First-principles data

crystal & symmetry & case & theory & remark & magnetic-ion contribution to the states at the poorer edge of that gap [%] \\
\hline
SrCrTeO6 & C2 & double counting: following, kelvin: 600 & PBEsol+DMFT at 600 K & - & 0.0 \\
Mg2CrO4 & Fd-3m & double counting: following, kelvin: 600 & PBEsol+DMFT at 600 K & - & 70 \\
clinopyroxene NaGe2VO6 & - & double counting: following, kelvin: 600 & PBEsol+DMFT at 600 K & - & 86 \\
VLa2CaO6 & No. 14 & double counting: following, kelvin: 600 & PBEsol+DMFT at 600 K & - & 79 \\
MnK2Cl5 & No. 123 & double counting: following, kelvin: 600 & PBEsol+DMFT at 600 K & - & 0.0 \\
TcMnI6 & No. 149 & double counting: following, kelvin: 600 & PBEsol+DMFT at 600 K & - & 25 \\
Ga2Mn2S5 & No. 164 & double counting: following, kelvin: 600 & PBEsol+DMFT at 600 K & - & 1 \\
Fe3O4 & Imma & double counting: following, kelvin: 600 & PBEsol+DMFT at 600 K & - & 31 \\
V2MnO4 & No. 88 & double counting: following, kelvin: 600 & PBEsol+DMFT at 600 K & - & 86 \\
delafossite silver ferrite & No. 166 & double counting: following, kelvin: 600 & PBEsol+DMFT at 600 K & - & 6 \\
La2CoMnO6 & R-3 & double counting: following, kelvin: 600 & PBEsol+DMFT at 600 K & - & 25 \\
VCrO3 & No. 155 & double counting: following, kelvin: 600 & PBEsol+DMFT at 600 K & - & 78 \\
iron(II) iodide & No. 12 & double counting: following, kelvin: 600 & PBEsol+DMFT at 600 K & - & 84 \\
SrCu2O3 & Cmmm & double counting: following, kelvin: 600 & PBEsol+DMFT at 600 K & - & 61 \\
BiVK6Te3 & No. 186 & double counting: following, kelvin: 600 & PBEsol+DMFT at 600 K & - & 48 \\
Rb3Cr(O2)4 & I-42m & - & PBEsol+DMFT at 600 K & - & 81 \\
TcLi2Br6 & No. 162 & double counting: following, kelvin: 600 & PBEsol+DMFT at 600 K & - & 42 \\
iron(II) sulfide & No. 155 & double counting: following, kelvin: 600 & PBEsol+DMFT at 600 K & - & 0.0 \\
trirutile VTa2O6 & - & - & PBEsol+DMFT at 600 K & - & 8 \\
MnLaTlO4 & No. 129 & double counting: following, kelvin: 600 & PBEsol+DMFT at 600 K & - & 47 \\
Bi2MnBa2 & No. 72 & double counting: following, kelvin: 600 & PBEsol+DMFT at 600 K & - & 2 \\
Pr2Fe2O3Se2 & I4/mmm & - & PBEsol+DMFT at 600 K & 4f levels left out & 50 \\
MnRb3O3 & No. 12 & double counting: following, kelvin: 600 & PBEsol+DMFT at 600 K & - & 60 \\
Cs2VCl5 & P4/mmm & double counting: following, kelvin: 600 & PBEsol+DMFT at 600 K & - & 82 \\
orthorhombic thulium orthochromite & - & - & PBEsol+DMFT at 600 K & 4f levels left out & 82 \\
MnCoBa2O6 & No. 13 & - & PBEsol+DMFT at 600 K & - & 0.0 \\
triple perovskite barium nickel niobate & - & - & PBEsol+DMFT at 600 K & - & 0.0 \\
InVCl3 & P63/mmc & double counting: following, kelvin: 600 & PBEsol+DMFT at 600 K & - & 61 \\
V2NbFeO8 & No. 44 & double counting: following, kelvin: 600 & PBEsol+DMFT at 600 K & - & 76 \\
MnCl3 & C2/m & double counting: following, kelvin: 600 & PBEsol+DMFT at 600 K & - & 44 \\
CoNiLa2O6 & No. 148 & double counting: following, kelvin: 600 & PBEsol+DMFT at 600 K & - & 77 \\
RuCa2O3I & No. 63 & double counting: following, kelvin: 600 & PBEsol+DMFT at 600 K & - & 0.0 \\